First-principles data

1. CrLiCs2I6 in #164: r2SCAN+rVV10 ρ 4.73 g/cm^3, E_hull (compound itself excluded from the hull) -6 meV/atom, cohesion energy 2.84 eV atom⁻¹
2. AuCsTe in #51: GGA-PBE ρ 5.89 g/cm^3, E_hull (compound itself excluded from the hull) -53 meV/atom, cohesion energy 2.79 eV atom⁻¹
3. Si4As2S11 in #8: r²SCAN ρ 1.53 g/cm^3, E_hull (compound itself excluded from the hull) 33 meV/atom, cohesion energy 3.90 eV atom⁻¹
4. NbI3Br in #2: r2SCAN+D4 ρ 5.14 g/cm^3, E_hull (compound itself excluded from the hull) 4 meV/atom